First-principles data

When HfSeSi (I4/mmm) is calculated with r2SCAN+rVV10, the ΔEf is -1.08 eV per atom.

We ran r2SCAN on a neutral In vacancy in ThPtIn (P-62m) (In-rich) and found that its E_f is 2.23 eV.